Calculated properties

## β-Si₃N₄, Y_Si center, net spin 1 μB at charge 0 and 0 μB at charge -1
HSE06 results
remark: such values missed their lab check
effective mode energy in charge state 0, one-dimensional 0/-1 configuration coordinate: 59 meV
structural relaxation energy of the q = -1 state from the atomic positions of the q = 0 state: 0.82 eV
Huang–Rhys factor on the q = -1 potential energy surface, starting from the q = 0 structure: 11
effective mode energy in charge state -1, one-dimensional 0/-1 configuration coordinate: 68 meV
spectral width of the emission at T = 0 K (e⁻ capture, initial q = 0): 0.63 eV